DFT results

## ruthenium (Ru) (P6$_3$/mmc), exchange of a solute Ta atom with a neighboring Ru vacancy, jump vector (0.33, 0.67, 0.5) in fractional coordinates, jump length 2.64 Å
GGA-PBEsol results
remark: not checked against measurements
activation barrier for the jump: 1.20 eV

## gaseous SiClI, name: chloroiodosilylene
ωB97X-D3(BJ) results
d(Si–Cl): 2.069 Å
d(Si–I): 2.446 Å
angle Cl-Si-I: 101 deg

## w-Al$_{0.67}$Sc$_{0.33}$N:B with B at 8.33% of cation sites, unstressed, one Al$_{28}$Sc$_{16}$B$_4$N$_{48}$ SQS, uniform polarity inversion across the flat-layer hexagonal state
DFT-LDA results
half of the polarisation reversal 2P_s along the c-axis: 96.3 μC cm⁻²

## indium gallium oxide (amorphous, 3 In per 1 Ga), O atom (bonded to 3 In and 1 Ga at 1.85 to 2.30 Å), sample 4, generated by quenching, no defect introduced
HSE06 on r2SCAN geometries results
remark: such values missed their lab check; a learned potential made the glass
electric quadrupole coupling constant C_Q of the O-17 nucleus: 2.49 MHz

## dissociation of adsorbed CH$_2$CHCCH into adsorbed CH$_2$CHCC and H on Cu(111)
rev-vdW-DF2 results
remark: not checked against measurements
Δ$_r$E for separately adsorbed species: 0.41 eV

## phosphosilicate glass (PSG) with P:Si = 1:8 (Si$_{32}$P$_4$O$_{74}$ model), reaction P-O + HF → P-F + H-O of one molecule with one P-O bond, molecule still unreacted next to one typical bond of 1.56 Å, first shell of 4 O around the attacked P and 1 P + 1 Si around the departing O, whose bond angle is 143°
r2SCAN+rVV10 results
remark: the glass is a bond-switching model
QTAIM charge of the attacked P center: 3.79 e
AIM charge on the departing oxygen atom: -1.60 e
partial charge (Bader) on the molecule's F: -0.81 e
partial charge (Bader) on the transferred H: 0.76 e

## gaseous AuMe(vtms), vtms: vinyltrimethylsilane
PBE0-D3(BJ) results
dipole moment μ: 3.16 D
HOMO energy level: -6.65 eV
calculated HOMO–LUMO gap: 5.35 eV
ZPE correction to the electronic energy: 500.5 kJ mol⁻¹
standard molar entropy S°_m(298 K): 501 J/(mol K)
harmonic ν̃ of the most intense IR band: 870 1/cm

## dissociation of SnHBr$_2$ into SnBr$_2$ and H in the gas phase
B2GP-PLYP-D3(BJ)//ωB97X-D3(BJ) results
remark: not checked against measurements
dissociation energy at 0 K: 0.95 eV

## bare m-HfO$_2$(-111) surface, ordered monolayer of the carboxylic acid C13H26O2 (R-COOH → RCOO* + H*, R = dodecyl, H* on a surface anion)
optB88-vdW on rev-vdW-DF2 geometries results
remark: this kind of calculation missed its lab check
surface density that minimises the energy per molecule, of the two values 2.29 and 4.58: 2.29 molecules/nm²

## indium zinc oxide (amorphous, 1 In per 1 Zn), O atom (neighbours In at 2.09 Å (which has 5 O), In at 2.19 Å (6 O), In at 2.28 Å (6 O), In at 2.34 Å (5 O); 2.37 Å from the defect) at an O vacancy (charge +2; the missing O was bonded to 3 In and 1 Zn; nearest metals Zn at 2.1 Å, In at 2.2 Å, In at 2.5 Å, In at 2.7 Å and Zn at 3.4 Å), 1 eV broadening, energies calibrated against the measured ZnO peak
r2SCAN with a full core hole results
remark: not checked against measurements; a learned potential made the glass
cross section at the 1st of 3 maxima in the O K-edge NEXAFS spectrum: 1.10 Mb
O K-edge XAS intensity at the top of peak 2 of 3 (as a cross section): 0.73 Mb
O K-edge NEXAFS cross section at the 3rd of 3 maxima: 0.38 Mb

## single gas-phase pair of neutral As and La atoms, lowest state found, E(AB) − E(A) − E(B)
scalar-relativistic MP2 results
remark: not checked against measurements
potential energy of interaction with the atoms 1.5 Å apart: 29.05 eV
potential energy of interaction with the atoms 1.6 Å apart: 18.37 eV
potential energy of interaction with the atoms 1.8 Å apart: 5.854 eV
potential energy of interaction with the atoms 2 Å apart: -0.012 eV
potential energy of interaction with the atoms 2.2 Å apart: -2.614 eV

## shorted capacitor of wurtzite Al0.67Sc0.33N (0001) on Pt(111) and under Ti-ended TiN(111), 8 cation planes thick, ordered alloy with zigzag chains of the rarer cation, fcc Pt and rock-salt TiN strained to fit the film, abrupt single-domain model, at the top electrode
PBEsol with a finer k-mesh on r2SCAN+rVV10 geometries results
remark: the same calculation in r2SCAN+rVV10 missed its lab check; the top electrode is strained by up to 5.6%; includes any change in the interface's bonding
n-type SBH difference between polarization states (away from minus toward the electrode): -0.93 eV